We ran DFT-r2SCAN on Ta (Im-3m) (in tension along [210], other stresses relaxed) and found that its d_min(Ta–Ta) at peak stress (neighbor pairs of the unstrained lattice) is 2.84 Å and its largest separation of initially neighboring tantalum atoms at the highest stress reached is 3.87 Å.